{"formula": "AlO4P", "sg": "P21", "xc": "r2SCAN, of the electrons alone, at long wavelengths", "index of refraction": 1.447, "optical anisotropy Δn": 0.003, "measured": "AlO4P (berlinite, P3121): refractive index 1.524 (mean of ordinary and extraordinary indices, wavelength not clearly stated)"}
{"formula": "CoGa2O4", "sg": "Fd-3m", "xc": "HSE06, on the structure from r2SCAN+U, of the electrons alone, at long wavelengths", "index of refraction": 1.949, "optical anisotropy Δn": 0.000, "measured": "refractive index 1.98 (spinel, single crystal, at 800 nm, ellipsometry)"}